- rhodium(IV) oxide (RhO2) (No. 136): r2SCAN ρλ figure of merit for c-axis transport 12.59 10⁻¹⁶ Ω m²
- rock salt titanium(IV) carbide (No. 225), +1.6% biaxial strain parallel to (001): optB88-vdW ρλ figure of merit for c-axis transport 25.09 10⁻¹⁶ Ω m²
- Sc2AlC2 (I4/mmm): r2SCAN ρλ figure of merit for c-axis transport 10.48 10⁻¹⁶ Ω m²
- rutile ruthenia, uniaxial strain ∥ [001]: -1%: r2SCAN ρλ figure of merit for c-axis transport 13.76 10⁻¹⁶ Ω m², elastic strain energy 1.452 meV per atom, uniaxial stress (tension positive) -4.256 GPa
- LiGaSb (No. 186), keeping the LiGaGe lattice: PBEsol ρλ figure of merit for c-axis transport 9.423 10⁻¹⁶ Ω m²
- Nb2WCN2 (No. 187): r2SCAN ρλ figure of merit for c-axis transport 274.1 10⁻¹⁶ Ω m²
- LiGaAl (No. 194): PBEsol ρλ figure of merit for c-axis transport 6.252 10⁻¹⁶ Ω m²
- VWGe4 (P4/mmm): r2SCAN ρλ figure of merit for c-axis transport 41.21 10⁻¹⁶ Ω m²
- Li3Ga2 (No. 166): RPBE ρλ figure of merit for c-axis transport 18.06 10⁻¹⁶ Ω m²
- HfWMoC2 (No. 160): PBEsol ρλ figure of merit for c-axis transport 8.670 10⁻¹⁶ Ω m²
- dihafnium silicide (Hf2Si) (No. 140): r2SCAN ρλ figure of merit for c-axis transport 12.35 10⁻¹⁶ Ω m²
- CoAl4 (No. 87): PBEsol ρλ figure of merit for c-axis transport 8.543 10⁻¹⁶ Ω m²
- NbSiAs (No. 129): PBEsol ρλ figure of merit for c-axis transport 63.60 10⁻¹⁶ Ω m²
- rutile iridium(IV) oxide: r2SCAN ρλ figure of merit for c-axis transport 16.08 10⁻¹⁶ Ω m²
- CaPd2P2 (No. 139): r2SCAN ρλ figure of merit for c-axis transport 9.574 10⁻¹⁶ Ω m²
- TaVWC2 (R3m), on the lattice of HfVWC2: PBEsol ρλ figure of merit for c-axis transport 6.780 10⁻¹⁶ Ω m²
- TaHf2C3 (P-3m1), on the lattice of TaNb2C3: r2SCAN ρλ figure of merit for c-axis transport 13.76 10⁻¹⁶ Ω m²
- NaTl-type lithium aluminide, +2% biaxial strain parallel to (001): r2SCAN ρλ figure of merit for c-axis transport 76.82 10⁻¹⁶ Ω m², elastic strain energy 2.867 meV per atom, mean in-plane normal stress in the tension-positive convention 1.428 GPa
- Ni2Ga3 (No. 164), +1% biaxial strain parallel to (0001): PBEsol ρλ figure of merit for c-axis transport 17.56 10⁻¹⁶ Ω m², mean in-plane normal stress in the tension-positive convention 2.750 GPa
- hexagonal close-packed zinc metal: r2SCAN ρλ figure of merit for c-axis transport 7.560 10⁻¹⁶ Ω m²
- hcp lanthanum metal: r2SCAN ρλ figure of merit for c-axis transport 7.002 10⁻¹⁶ Ω m²
- CuAl2-type Ta2Ni, keeping the Ta2Si lattice: PBEsol ρλ figure of merit for c-axis transport 10.32 10⁻¹⁶ Ω m²
- TiMo2 (No. 139): PBE (remark: doubtful) ρλ figure of merit for c-axis transport 14.68 10⁻¹⁶ Ω m²
- AlB2-type TiB2 (P6/mmm), at 1.5 GPa: PBE ρλ figure of merit for c-axis transport 28.82 10⁻¹⁶ Ω m²
- rock salt hafnium(IV) carbide (No. 225), uniaxial strain ∥ [001]: -3%: PBEsol ρλ figure of merit for c-axis transport 28.87 10⁻¹⁶ Ω m², elastic strain energy 19.11 meV per atom, uniaxial stress (tension positive) -17.64 GPa
- CaNi2P2 (No. 139): PBEsol ρλ figure of merit for c-axis transport 9.681 10⁻¹⁶ Ω m²
- SrPd5 (No. 191): r2SCAN ρλ figure of merit for c-axis transport 7.163 10⁻¹⁶ Ω m²
- yttrium nickel borocarbide (YNi2B2C) (No. 139), -3% biaxial strain parallel to (001): r2SCAN ρλ figure of merit for c-axis transport 8.804 10⁻¹⁶ Ω m², elastic strain energy 21.81 meV per atom, mean in-plane normal stress in the tension-positive convention -12.16 GPa
- hexagonal tungsten monocarbide, +3% biaxial strain in (0001), no Poisson relaxation: r2SCAN ρλ figure of merit for c-axis transport 38.87 10⁻¹⁶ Ω m², elastic strain energy 52.94 meV per atom, mean in-plane normal stress in the tension-positive convention 25.18 GPa
- B2 ZrRu, +3% biaxial strain in (001), no Poisson relaxation: r2SCAN ρλ figure of merit for c-axis transport 19.52 10⁻¹⁶ Ω m², elastic strain energy 42.06 meV per atom, mean in-plane normal stress in the tension-positive convention 12.26 GPa
- tantalum(IV) carbide (TaC) (No. 189), keeping the TaN lattice: r2SCAN ρλ figure of merit for c-axis transport 10.77 10⁻¹⁶ Ω m²
- LaCu2Si2 (I4/mmm): PBEsol ρλ figure of merit for c-axis transport 13.22 10⁻¹⁶ Ω m²